Computed values

Calculations on CsK3Sc2In2O8 (space group #12) with HSE06 yield a mean distance from K to its 6 nearest neighbours of 2.810 Å and a mean distance from Cs to its 6 nearest neighbours of 2.810 Å. Calculations on K2ScSbTe4 (space group #10) with r2SCAN yield a mean distance from K to its 6 nearest neighbours of 3.523 Å. Calculations on K2NaH3Cl6 (space group #12) with HSE06 yield a mean distance from K to its 6 nearest neighbours of 3.178 Å and a mean distance from Na to its 6 nearest neighbours of 2.880 Å. With r2SCAN, we obtain for CsKAcBiTe4 (space group #10) a mean distance from K to its 6 nearest neighbours of 3.802 Å and a mean distance from Cs to its 6 nearest neighbours of 3.727 Å.